First-principles data

Calculations on a slab model of the monoclinic ZrO₂ (001) surface (P21/c, free-standing, 6 cation layers) (2×1 cell, bare, doped with 1 Ce for Zr per 54 Å² cell, dopants in the outermost cation layer) with r2SCAN+rVV10 (remark: not checked against measurements) yield a ⟨ECoN⟩ of Ce of 4.6, an average bond length around cerium of 2.183 Å, an average net Bader charge per Ce atom of 2.36 e and an average bond vector change in regions remote from the dopants of 0.01 Å. With r2SCAN+rVV10, we obtain for an isolated slab of 6 cation layers cleaved from bulk rutile TiO₂ (P42/mnm) along the (110) plane (2×1 cell, bare, doped with 1 Ce for Ti per 38 Å² cell, dopants in the outermost cation layer) (remark: not checked against measurements) a ⟨ECoN⟩ of Ce of 4.8, an average bond length around cerium of 2.163 Å, an average net Bader charge per Ce atom of 2.35 e and an average bond vector change in regions remote from the dopants of 0.01 Å.